According to r2SCAN, K$_3$Sb$_7$O$_9$S$_3$ (P6$_3$) has a bulk modulus B$_0$ of 29 GPa.